Computed values

At the ωB97X-D3(BJ) level, the transition state of the gas-phase reaction Ru(EtCp)(dmpd) + Si(NH2)4 → Ru(dmpd)(NH2) + Si(NH2)3(cyclo[C(CH2CH3)CHCHCHCH]) (singlet path, step 2 of 2; second reactant: a molecular model of an amino group; surface modeled: silicon nitride; dmpd: 2,4-dimethylpentadienyl) (remark: another of the model's groups binds in the highest saddle, which may lie too low) shows a Ru-C bond length (bond that breaks during the reaction) of 2.24 Å, a Mayer bond order for the ruthenium–carbon bond that undergoes cleavage in the reaction of 1.08, a Si-N bond length (bond that breaks during the reaction) of 2.77 Å, a Mayer bond order for the silicon–nitrogen bond that undergoes cleavage in the reaction of 0.14, a Ru–N separation for the bond created by the reaction of 2.07 Å and a MBO of the Ru–N bond that forms in the reaction of 0.70.

At the TASK on r²SCAN geometries level, Sb-site-doped InSb (F-43m) with 4.5×10²⁰ S atoms per cm³ (3.12% of that sublattice) (periodic dopant array, charge state q = 0, cell fixed to the undoped r2SCAN+rVV10 lattice, no SOC) (remark: not checked against measurements) shows a number of delocalised electrons contributed per dopant of 1.

According to ωB97X-D3(BJ), the reactant complex of the gas-phase abstraction SnCl2 + GeH3 → SnCl + GeH3Cl (doublet) has a ΔS with respect to the free reactants at 298 K and 1 bar of -140.2 J/(mol K), a length of the extra tin-germanium bond connecting the two reaction partners of 2.62 Å, a Sn-Ge Mayer bond order (extra bond between the reactants) of 0.85, a Hirshfeld partial charge summed over the first reactant's atoms of -0.09 e and a summed atomic spin populations Σρ_spin of the reactant 1 fragment of 0.75.

According to HSE06 on r²SCAN geometries, an O vacancy with one H 3.8 Å away (charge 0; as H on metal; the missing O was bonded to 1 In and 2 Zn; the metals nearest to the vacant site are Zn at 1.8 Å, In at 1.9 Å, Zn at 2.1 Å, Zn at 2.5 Å and Zn at 3.2 Å) in low-density non-crystalline InGaZnO$_4$ (mass density 5.24 g/cm³) (remark: not checked against measurements; a learned potential made the glass; this form is never the stable one in HSE06) has a square root of the second central moment of the full EPR spectrum due to In, Ga and H hyperfine interactions of 108.3 mT, an RMS field spread σ$_B$ of the whole In, Ga and H EPR hyperfine pattern about its center of gravity (largest single-nucleus contribution excluded) of 9.4 mT and an unpaired-spin participation ratio relative to the cell size (about 170 atoms) of 0.050.

According to transition-state theory with Eckart tunneling on PW6B95-D3(BJ)//ωB97X-D3(BJ), the gas-phase reaction between Al(CH$_3$)$_2$Cl and atomic F yielding Al(CH$_2$)(CH$_3$)Cl and HF by abstraction (remark: in ωB97M-V at 300 °C it's limited by collisions, so only an upper bound; overstated, as the saddle lies below the reactants; the pair may be trapped as a complex) has a log10 of the high-pressure-limit rate constant (cm³ molecule⁻¹ s⁻¹) at 100 °C of -9.3, a log10 of the high-pressure-limit rate constant (cm³ molecule⁻¹ s⁻¹) at 200 °C of -9.2, a log10 of the high-pressure-limit rate constant (cm³ molecule⁻¹ s⁻¹) at 300 °C of -9.2 and a log10 of the high-pressure-limit rate constant (cm³ molecule⁻¹ s⁻¹) at 400 °C of -9.1.

According to BEEF-vdW on rev-vdW-DF2 geometries, an ordered monolayer of the phosphonic acid C11H26NO3P (R-PO(OH)2 → RPO3H* + ½ H2, R = 11-aminoundecyl) on clean copper (100) surface (4.51 × 10¹⁴ molecules/cm², 2 per cell) (remark: this kind of calculation missed its lab check; such changes were mostly too negative) has a work function change upon coating of -0.13 eV.

At the ωB97X-D3(BJ) level, the homogeneous gas reaction in which SiF$_4$ and SiCl(CH$_3$)$_3$ swap ligands to yield SiClF$_3$ and SiF(CH$_3$)$_3$ shows a Si–F bond distance (reacting bond, first reactant) of 1.57 Å, a MBO(Si–F) for the reacting bond in the first reactant of 1.20, a Si Hirshfeld charge (first reactant) of 0.69 e, a R_Si–Cl (reacting bond in reactant 2) of 2.08 Å, a Mayer bond order in reactant 2 of the Si–Cl bond involved in the reaction of 1.09 and a Hirshfeld charge of the silicon atom in the second reactant of 0.39 e.

At the G0W0@ωB97X-D3(BJ)//ωB97X-D3(BJ) level, gaseous Si(OH)(OMe)3 (name: hydroxytrimethoxysilane) (remark: not checked against measurements) shows a binding energy of occupied level 15, counted from the highest, with levels of like energy grouped of 22.5 eV, a binding energy of occupied level 16, counted from the highest, with levels of like energy grouped of 22.9 eV, a binding energy of occupied level 17, counted from the highest, with levels of like energy grouped of 31.1 eV and a binding energy of occupied level 18, counted from the highest, with levels of like energy grouped of 32.1 eV.

At the DFT-HSE06 level, a N–Hf defect pair ($\mathrm{N_{O}}$–$\mathrm{Hf_{La}}$) in hexagonal La$_2$O$_3$ (#164) (charge +1, spin 1/2, on the O site with 6 La at a mean 2.73 Å, about C1 symmetry, nucleus: O with 1 Hf at 2.12 Å and 3 La at 2.47 to 2.58 Å, 2.63 Å from the atom with the most spin) (remark: this charge is never the stable one) shows a smallest-magnitude principal value of the ¹⁷O hyperfine tensor of -9.27 MHz, an oxygen-17 hyperfine interaction tensor eigenvalue with the middle absolute value of -9.40 MHz, a principal component of A(¹⁷O) with the largest absolute value of -47.5 MHz and a core-polarisation term of the isotropic ¹⁷O HFCC of 10.7 MHz.

According to DFT-PBEsol, the band of the Si-N stretch of NH2 bonded to Si (2 modes per cell) at the reacting site before the step N-H* + SiMe3Cl → N-SiMe2Cl* + CH4 on β-Si3N4(0001) with 6.0 NH2 and 6.0 NH per nm² (1.5 nm² cell) (remark: not checked against measurements) has a surface-normal component of the infrared intensity per cell of 19 km/mol.

According to PBEsol on r²SCAN geometries, Zn diffusion by exchange with a vacancy in intermetallic RuTi (#221) (substitutional on the Ti site, paired with V_Ti) (remark: the same calculation in r2SCAN missed its lab check; may not be converged with the cell's size; an upper bound) has an E$_a$ for diffusion at constant c$_v$ of 3.06 eV.

At the rev-vdW-DF2 with HSE06 band edges level, a Ba atom occupying a Cd lattice site ($\mathrm{Ba_{Cd}}$) in zinc-blende CdS (Δμ$_i$ = 0 for all elements, relative to the elemental phases) (remark: not converged with the cell's size; not checked against measurements) shows an energy of defect formation with the Fermi level at the gap centre of -1.97 eV and a q minimizing the formation energy E$_f$(q) at E$_F$ = E$_g$/2 above the VBM of 0.00 e.

According to HSE06 ΔSCF on r²SCAN geometries, an In atom (with a share of the trapped electrons; neighbours O at 2.09, 2.14 and 2.22 Å; nearest metal In at 2.83 Å; 1.82 Å from the defect) at an O vacancy holding one H (charge -1; as H on metal; the missing O was bonded to 2 In and 2 Ga; nearest metals In at 1.8 Å, Ga at 2.0 Å, In at 2.1 Å, Ga at 2.5 Å and Ga at 3.7 Å) in amorphous In-Ga oxide (In:Ga = 1:2) (remark: not checked against measurements; a learned potential made the glass; metals trap two of the electrons, and in HSE06 such forms are almost never as stable as charge +1; without the cell's charged background, about 0.2 eV higher per unit of positive charge) has an In 3d binding energy relative to the average for indium in the defect-free film of -0.67 eV.

At the r²SCAN ΔSCF on r²SCAN+rVV10 geometries level, a Cl atom (in Cl2W; bonded to W) of reacted WCl6 (split into Cl2W (on Mo) and 4 × Cl (on Mo)) on bare Mo(110) surface (0.89 nm⁻² coverage) (remark: its lab check passed, but had no case like this; other products may be lower) shows a Cl 2p3/2 binding energy (referenced to the Fermi level, calibrated to one measured line) of 198.43 eV.

At the LC-ωPBE-D3(BJ)/SMD//B3LYP-D4 level, breaking of the Si–O bond (Si(OH)$_2$-O in ring Si(OH)$_2$O(SiH$_2$O)$_3$, cluster model of SiO$_2$) by HF in aqueous solution (3 added explicit waters, c(etchant) = 1 mol/L, along the associative path) (remark: this method missed its lab check; in ωB97M-V/SMD it lies below a neighboring minimum, so is no barrier from that side) shows a relative Gibbs energy of TS2 (hydrogen transfer, 25 °C, separated reactants as zero) of 34.3 kJ mol⁻¹.

At the PBEsol on HSE06 geometries level, B on Si's site next to Mg on Si's site in 4H-SiC (P63mc) (4H polytype, charge 0, spin 3/2, on the quasi-cubic site of Si and the quasi-cubic site of Si, about C1 symmetry) (remark: the ground state is unsure) shows a net unpaired spin on all boron atoms combined of 0.02 electrons, a net unpaired spin on all carbon atoms combined of 2.64 electrons, a net unpaired spin on all magnesium atoms combined of 0.13 electrons and a net unpaired spin on all silicon atoms combined of 0.21 electrons.